Q: What does transition-state theory on ωB97M-V//r²SCAN+rVV10 give for tricarbonyl(trimethylenemethane)ruthenium adsorbed on a full inhibitor layer of octylphosphonic acid (bound by OctPO3H2 + OH* → PC8H18O3* + H2O; 0.7 per nm²) on methylated amorphous SiO$_2$ with 2.8 Si-CH$_3$/nm² and 1.4 OH/nm² (model of SiOCH) (A = 1.45 nm² per cell) (remark: not checked against measurements; one patch of a glass that a learned potential made; the slab may have a lower form; with estimated vibrations)?
A: The Arrhenius activation energy E$_a$,des for desorption of the intact molecule, T = 250 °C is 0.58 eV, the log10 of the first-order rate constant for molecular desorption in s⁻¹ at 150 °C is 10.6, the log10 of the first-order rate constant for molecular desorption in s⁻¹ at 250 °C is 11.9 and the log10 of the first-order rate constant for molecular desorption in s⁻¹ at 350 °C is 12.8.

Task: estimate the transition-state theory on optB88-vdW//r²SCAN+rVV10 result for HfI4 adsorbed on a full inhibitor layer of aniline (bound by aniline → C6H6N* + ½ H2; 2.0 per nm²), less one molecule per cell, on clean tungsten (110) surface (A = 1.48 nm² per cell) (remark: not checked against measurements; with estimated vibrations).
Answer: Arrhenius activation energy E$_a$,des for desorption of the intact molecule, T = 250 °C 3.97 eV, log10 of the first-order rate constant for molecular desorption in s⁻¹ at 150 °C -28.5, log10 of the first-order rate constant for molecular desorption in s⁻¹ at 250 °C -19.5 and log10 of the first-order rate constant for molecular desorption in s⁻¹ at 350 °C -13.3

Task: estimate the transition-state theory on ωB97M-V//r²SCAN+rVV10 result for tetrakis(tert-butoxo)hafnium adsorbed on a full inhibitor layer of ethanol (bound by EtOH + OH* → C2H5O* + H2O; 5.9 per nm²) on amorphous HfO$_2$ with 6.7 OH per 100 Å² of surface (A = 1.19 nm² per cell) (remark: not checked against measurements; crowded by its periodic images; one patch of a glass that a learned potential made; with estimated vibrations).
Answer: Arrhenius activation energy E$_a$,des for desorption of the intact molecule, T = 250 °C 1.03 eV, log10 of the first-order rate constant for molecular desorption in s⁻¹ at 150 °C 8.6, log10 of the first-order rate constant for molecular desorption in s⁻¹ at 250 °C 10.9 and log10 of the first-order rate constant for molecular desorption in s⁻¹ at 350 °C 12.5

Task: estimate the transition-state theory on r²SCAN+rVV10 result for tricarbonyl(trimethylenemethane)ruthenium adsorbed on a full inhibitor layer of pentanenitrile (bound by BuCN → C5H8N* + ½ H2; 2.5 per nm²), less one molecule per cell, on clean ruthenium (0001) surface (A = 1.57 nm² per cell) (remark: not checked against measurements; with estimated vibrations).
Answer: Arrhenius activation energy E$_a$,des for desorption of the intact molecule, T = 250 °C 3.37 eV, lg(A/s⁻¹) for desorption of the undissociated molecule, T = 250 °C 18.2, log10 of the first-order rate constant for molecular desorption in s⁻¹ at 150 °C -22.0, log10 of the first-order rate constant for molecular desorption in s⁻¹ at 250 °C -14.3 and log10 of the first-order rate constant for molecular desorption in s⁻¹ at 350 °C -9.1

Q: What does transition-state theory on r²SCAN+rVV10 give for Mo(CO)6 adsorbed on a full inhibitor layer of pyridine (bound by pyridine → pyridine*; 0.9 per nm²) on amorphous Al$_2$O$_3$ with 7.2 OH per 100 Å² of surface (A = 1.11 nm² per cell) (remark: not checked against measurements; one patch of a glass that a learned potential made; the slab has a lower form; with estimated vibrations)?
A: The Arrhenius activation energy E$_a$,des for desorption of the intact molecule, T = 250 °C is 0.78 eV, the lg(A/s⁻¹) for desorption of the undissociated molecule, T = 250 °C is 16.4, the log10 of the first-order rate constant for molecular desorption in s⁻¹ at 150 °C is 7.2, the log10 of the first-order rate constant for molecular desorption in s⁻¹ at 250 °C is 9.0 and the log10 of the first-order rate constant for molecular desorption in s⁻¹ at 350 °C is 10.1.

Task: estimate the transition-state theory on HSE06-D3(BJ)//r²SCAN+rVV10 result for bis(tert-butylimido)bis(dimethylamido)molybdenum adsorbed on a full inhibitor layer of acetic acid (bound by AcOH + NH2* → C2H3O2* + NH3; 4.3 per nm²), less one molecule per cell, on amorphous Si$_3$N$_4$, surface groups: 4.3 NH$_2$/nm² + 4.3 NH/nm² (A = 1.16 nm² per cell) (remark: not checked against measurements; one patch of a glass that a learned potential made; the slab has a lower form; with estimated vibrations).
Answer: Arrhenius activation energy E$_a$,des for desorption of the intact molecule, T = 250 °C 0.92 eV, log10 of the first-order rate constant for molecular desorption in s⁻¹ at 150 °C 8.8, log10 of the first-order rate constant for molecular desorption in s⁻¹ at 250 °C 10.9 and log10 of the first-order rate constant for molecular desorption in s⁻¹ at 350 °C 12.3

Q: What does transition-state theory on r²SCAN+rVV10 give for MoOCl4 adsorbed on a full inhibitor layer of ethanol (bound by EtOH → C2H5O* + ½ H2; 5.9 per nm²) on clean molybdenum (110) surface (A = 1.54 nm² per cell) (remark: not checked against measurements; the adsorbed precursor is ionized, so this holds only at about one per cell; with estimated vibrations)?
A: The Arrhenius activation energy E$_a$,des for desorption of the intact molecule, T = 400 °C is 2.73 eV, the lg(A/s⁻¹) for desorption of the undissociated molecule, T = 400 °C is 16.6, the log10 of the first-order rate constant for molecular desorption in s⁻¹ at 250 °C is -9.8, the log10 of the first-order rate constant for molecular desorption in s⁻¹ at 400 °C is -3.9 and the log10 of the first-order rate constant for molecular desorption in s⁻¹ at 550 °C is -0.2.

Q: What does transition-state theory on optB88-vdW//r²SCAN+rVV10 give for MoCl5 adsorbed on a full inhibitor layer of 1,3-dimethylimidazol-2-ylidene (bound by IMe → C5H7N2* + ½ H2; 3.4 per nm²) on bare TiN(100) (1.78 nm² cell) (remark: not checked against measurements; with estimated vibrations)?
A: The Arrhenius activation energy E$_a$,des for desorption of the intact molecule, T = 400 °C is 4.08 eV, the log10 of the first-order rate constant for molecular desorption in s⁻¹ at 250 °C is -20.0, the log10 of the first-order rate constant for molecular desorption in s⁻¹ at 400 °C is -11.2 and the log10 of the first-order rate constant for molecular desorption in s⁻¹ at 550 °C is -5.7.